Simulation summary

r2SCAN+rVV10 predicts that a surface Ge atom (bonded to 3 Ge, and to N of the adsorbate; 1.8 Å below the adsorbate-free surface's top heavy atom) beside reacted Hf(NMe2)4 (turned into C8H24ClHfN4 (with Cl from the slab, on Ge)) on Ge(100)-(2×1), with one Cl on each dimer atom (coverage 0.78 per nm²) (remark: other products may be lower) has a minimum Ge–Ge bond length of 2.47 Å, a d_max(Ge–Ge) of 2.55 Å and a Ge–N bond length to the adsorbate of 1.96 Å.